## alpha-quartz silica, F-P pair (F_O–P_Si), charge +1, spin 1/2, about C1 symmetry, nucleus: O with 1 P at 1.55 Å and 1 Si at 1.68 Å, 1.55 Å from the atom with the most spin
HSE06 hybrid DFT results
remark: this charge is never the stable one
isotropic ¹⁷O hyperfine coupling a: -38.3 MHz
axial ¹⁷O hyperfine coupling b (A∥ = a + 2b): -19.8 MHz
quadrupole coupling eQVzz/h of ¹⁷O: -6.70 MHz
field-gradient asymmetry η: 0.39
net spin on the atom (in its Voronoi cell): 0.104 electrons
net s spin on the atom (in its PAW sphere): 0.005 electrons

## m-hafnium oxide, C-Si pair (C_O–Si_Hf), charge +1, spin 1/2, on the O site with 4 Hf at a mean 2.20 Å, about C1 symmetry, nucleus: O with 3 Hf at 2.06 to 2.14 Å, 2.7 Å from the atom with the most spin
HSE06 hybrid DFT results
remark: this charge is never the stable one
isotropic ¹⁷O hyperfine coupling a: -16.6 MHz
axial ¹⁷O hyperfine coupling b (A∥ = a + 2b): -3.88 MHz
quadrupole coupling eQVzz/h of ¹⁷O: -1.04 MHz
field-gradient asymmetry η: 0.80
net spin on the atom (in its Voronoi cell): 0.026 electrons
net s spin on the atom (in its PAW sphere): 0.002 electrons